Relaxed structures from a DFT study of the aqueous oxidation of the Si-H bond of SiH(SiH3)2-H (a cluster model of silicon) by HO2⁻; 4 further explicit waters, multistep oxidation

They can include metastable forms and fragments. Learned potentials proposed many of the starting structures.

The reactants' complex (17 H, 6 O and 3 Si atoms, charge -1, singlet), relaxed in B3LYP-D4 in a continuum of water:
26
pbc="F F F"
Si -0.29 2.568 0.806
Si 0.649 0.636 1.754
Si 2.951 0.558 1.303
H -0.023 -0.581 1.236
O -2.354 -0.723 -2.384
O -1.53 -0.508 -1.193
O -0.918 -2.948 -0.416
O -3.291 -0.121 0.733
O 1.797 -2.37 -0.881
O 0.862 -0.056 -2.148
H -1.761 2.624 1.015
H 0.317 3.774 1.432
H -0.016 2.616 -0.654
H 0.45 0.679 3.23
H 3.56 -0.707 1.795
H 3.21 0.676 -0.154
H 3.625 1.695 1.987
H 1.612 -1.512 -1.326
H -1.189 -2.016 -0.701
H -1.172 -3.006 0.517
H -2.609 -0.237 0.002
H -3.276 0.826 0.936
H -2.591 0.181 -2.647
H 0.896 -2.68 -0.639
H -0.071 -0.175 -1.769
H 1.161 0.809 -1.833

The products' complex (17 H, 6 O and 3 Si atoms, charge -1, singlet), relaxed in B3LYP-D4 in a continuum of water:
26
pbc="F F F"
Si -1.655 1.503 2.534
Si -0.452 -0.374 1.756
Si -1.97 -2.182 1.677
H 0.213 1.382 -0.346
O 2.532 1.403 -2.161
O 0.255 -0.098 0.325
O 1.09 -0.416 -3.775
O 0.227 2.262 -0.835
O 2.803 -0.533 -0.164
O -0.629 -1.39 -1.791
H -2.764 1.858 1.602
H -2.265 1.243 3.87
H -0.792 2.712 2.666
H 0.536 -0.711 2.835
H -3.09 -1.912 0.731
H -1.32 -3.45 1.238
H -2.575 -2.435 3.017
H -1.536 -1.085 -1.939
H 1.622 0.244 -3.276
H 0.463 -0.77 -3.103
H 0.416 2.926 -0.156
H 1.748 1.841 -1.756
H 1.828 -0.419 0.06
H 2.871 -1.423 -0.541
H 2.763 0.715 -1.493
H -0.318 -0.891 -0.974

An intermediate (17 H, 6 O and 3 Si atoms, charge -1, singlet), relaxed in B3LYP-D4 in a continuum of water:
26
pbc="F F F"
Si -1.229 0.516 2.533
Si -1.464 -1.284 1.029
Si 0.093 -3.036 1.135
H -2.529 -1.329 -0.019
O -0.38 -0.235 -0.206
O -0.261 -0.908 -1.498
O -1.05 2.228 -0.969
O 2.154 0.199 -2.234
O 0.957 2.643 -2.777
O 2.175 0.24 0.575
H -2.558 1.152 2.777
H -0.29 1.624 2.196
H -0.787 -0.034 3.848
H -2.355 -2.014 2.104
H 0.499 -3.241 2.558
H 1.354 -2.883 0.355
H -0.517 -4.33 0.703
H 0.617 -0.573 -1.818
H -0.853 1.299 -0.654
H -1.935 2.18 -1.36
H 1.798 1.086 -2.481
H 2.392 0.29 -1.285
H 0.58 2.673 -3.669
H 0.179 2.532 -2.171
H 1.216 0.075 0.368
H 2.195 1.129 0.96
